DFT results

As measured, Cu0.6Au0.4 (alloy) has a mean surface energy of 0.93 J/m² (1123 K). At the PW91 level, the (001) surface of Au2Cu3 in C2/m (5.6 Å film) (remark: doubtful: it includes the strain energy of another functional's geometry) shows a surface energy of 1.5 J m⁻².
According to DFT-LDA, a (11-20) slab of AlInSc2N4 in R-3m, #166 (6.3 Å slab) has a computed E_gap of 0.7 eV.
According to HSE03, a (11-20) slab of Sc2CS in P3m1, #156 (5.7 Å slab) has a computed direct band gap of 1.453 eV.
At the HSE06 hybrid DFT level, Ti substituting for Sb (TiSb) (site 2 of 2) in GeBi2Sb2Te7 in P3m1, #156 (1 of 6 replaced) (remark: doubtful) shows a computed widest band gap in the vicinity of the Fermi level of 0.299 eV.
At the RPBE level, a (110) slab of ordered Sn0.5Si0.5O2 in C222_1, #20 (5.1 Å slab) (remark: doubtful: it includes the strain energy of another functional's geometry) shows a surface energy of 0.3 J m⁻².
At the r2SCAN meta-GGA level, Pt3Te3SeS2 in R3, #146 (remark: doubtful: it includes the strain energy of another functional's geometry) shows a ΔH_f of -0.4 eV atom⁻¹.
At the DFT (PBEsol) level, a (100) slab of RhGe in Pnma, #62 (11.3 Å slab) shows an average nearest-neighbor distance of 2.448 Å, a z_max − z_min of the slab's atomic positions of 10.35 Å and a min. internuclear distance of 2.420 Å.
According to DFT (PBEsol), a neutral O-site vacancy (VO) (next to 1 Ir and 2 Mo) in MoIrO5 in Amm2, #38 (28 atoms per supercell) has a DOS near E_F (about ±0.4 eV) of 0.307 states/eV per atom.
According to DFT (PBE), Sc substituting for Y (ScY) in YB2C2 in P4/mbm, #127 (1 of 8 replaced) has an energy of substitution of 0.5 eV.
According to DFT-LDA, the (11-20) surface of Mg2STe in P3m1 (8.6 Å film) has an ionisation energy of 5.9 eV.
According to SevenNet-0 (machine-learned potential), a (11-20) slab of Zn2MgTe3 in P3m1, #156 (6.5 Å slab) has a surface energy of 0.3 J m⁻².
Measurements on YNbO4 (C2/c) find an optical gap of 4.4 eV (luminescence excitation spectrum). At the DFT (PBEsol) level, YNbO4 in P21 shows a computed direct band gap of 2.872 eV.
According to PBE+D3(BJ), ZrSnSe4 in P2/m has a lattice constant a of 5.965 Å, a b lattice parameter of 3.767 Å, a cell length c of 6.692 Å, a calculated density of 5.811 g/cm³, an average nearest-neighbor distance of 2.694 Å and a lattice parameter β (conventional cell) of 92.17 deg.
According to HSE06 hybrid DFT, the (11-20) surface of AlBN2 in P3m1 (4.3 Å film) has a computed direct band gap of 3.205 eV.
According to DFT (PBEsol), a (11-20) slab of hexagonal ZnTe in P6_3mc, #186 (8.6 Å slab) has an average nearest-neighbor distance of 2.582 Å, a z_max − z_min of the slab's atomic positions of 6.826 Å and a min. internuclear distance of 2.563 Å.
According to DFT (PBEsol), a (010) slab of ordered Ga0.2Al0.8As in Imm2, #44 (10.1 Å slab) has a conduction band minimum below the vacuum level of 4.5 eV.
At the r2SCAN meta-GGA level, a sheet of TiZrTe2P (remark: doubtful: it includes the strain energy of another functional's geometry) shows a ΔH_f of -1.1 eV atom⁻¹.
At the DFT (PBE) level, the (10-10) surface of TaNbC2 in R-3m (5.5 Å film) shows a surface energy of 3.2 J m⁻².
According to r2SCAN+rVV10, In2Sc2Y4SN7 in Imm2, #44 (long dopant–dopant distance) (remark: doubtful) has a pair interaction energy (negative = attractive) of 0.116 eV.
Experimentally, SiO2 (phase not stated) has an electron affinity of 0.9 eV. According to DFT (PBEsol), a (0001) slab of α-quartz SiO2 (5.5 Å slab) has a conduction band minimum below the vacuum level of 4.7 eV.
According to MACE-MPA-0 (machine-learned potential), CdPbTe2 in R-3m, #166 has a Hill-averaged shear modulus G_H of 16.05 GPa, an E_Hill of 42.71 GPa, an elastic stiffness c11 of 62.22 GPa, an elastic stiffness c12 of 34.02 GPa, an elastic stiffness c13 of 30.87 GPa and an elastic stiffness c33 of 62.30 GPa.
According to revPBE, Mo2CrVN4 in P-3m1, #164 (remark: doubtful: it includes the strain energy of another functional's geometry) has a ΔH_f of -0.6 eV atom⁻¹.
At the PBE+D3(BJ) level, a sheet of ScSbSeTe2 in R3m (1 layer) (remark: doubtful) shows an ionisation energy of 4.2 eV.
Experimentally, Si3N4 (amorphous) has an electron affinity of 2 eV. At the DFT (PBEsol) level, a (0001) slab of β-Si3N4 (7.3 Å slab) shows a conduction band minimum below the vacuum level of 4.0 eV.
According to r2SCAN meta-GGA, the (001) surface of PdSi in P213 (9.7 Å film) (remark: doubtful: it includes the strain energy of another functional's geometry) has a surface energy of 0.6 J m⁻².
As measured, Pd (fcc, Fm-3m) has a mean surface energy of 2.1 J/m². According to LDA (VWN), a (111) slab of Pd in Fm-3m, #225 (13.4 Å slab) (remark: doubtful: it includes the strain energy of another functional's geometry) has a surface energy of 1.9 J m⁻².
According to SevenNet-l3i5 (machine-learned potential), a neutral H interstitial defect (H_i) in CrZrHfN3 in P3m1, #156 (supercell size: 24 atoms, reference: pure elements) has a ΔE_f of 1.3 eV.
According to DFT (PBEsol), Sn substituting for Ga (SnGa) in zinc-blende GaN in F-43m, #216 (1 of 16 replaced) has an energy of substitution of 2.7 eV.
At the HSE06@PBE level, a sheet of ordered In0.5Ga0.5S in R3m, #160 (4-layer-thick film) shows a computed direct band gap of 1.546 eV.
At the r2SCAN+rVV10 level, a (100) slab of ordered W0.5Mo1.5N in Imm2, #44 (8.4 Å slab) (remark: doubtful) shows a DOS near E_F (about ±0.2 eV) of 0.549 states/eV per atom.
Experiment gives TaC (Fm-3m) a = 4.456 Å and a density of 14.3 g/cm³ (face-centred cubic). At the r2SCAN meta-GGA level, rock-salt TaC in Fm-3m, #225 shows a lattice constant a of 4.462 Å, a calculated density of 14.42 g/cm³, an average nearest-neighbor distance of 2.231 Å and a min. internuclear distance of 2.231 Å.
According to PET-OMat-S (machine-learned potential), the (100) surface of LaCu2Ge2 in I4/mmm (6.4 Å film) has a surface energy of 1.2 J m⁻².